DFT results

| crystal | theory | adatom–Rh bond length (shortest) at the lowest-barrier diffusion transition state [Å] | height above the topmost atom of the clean surface at the saddle point of the lowest-barrier hop [Å] | Bader charge at the saddle point of the lowest-barrier hop [e] | abs(μ_spin) on the adatom (Hirshfeld, easiest-hop saddle) [μB] |
|---|---|---|---|---|---|
| single Hf atom adsorbed on Rh(111) | DFT-PBEsol | 2.34 | 1.85 | 1.24 | 0.00 |